DFT results

1. TcReCl8 (Pc, No. 7): r2SCAN+rVV10 density 3.99 g/cm³, cohesive energy 3.45 eV/atom
2. Sc2SnTe (R-3m): DFT (PBE) density 5.40 g/cm³, energy above competing phases 43 meV/atom, cohesive energy 4.32 eV/atom, states at Fermi level 0.253 per eV per atom